{"compound": "LiTlCe2Br8", "space_group": "P2/m, No. 10", "method": "r2SCAN+U", "energy above hull (E_hull) [meV atom⁻¹]": 72, "calculated density [g/cc]": 4.31}
{"compound": "Na3TlCl6", "space_group": "C2", "method": "r2SCAN+rVV10", "energy above hull (E_hull) [meV atom⁻¹]": 4, "E_coh [eV/atom]": 3.02, "calculated density [g/cc]": 3.18, "DFT+SOC formation energy [eV/atom]": -1.651}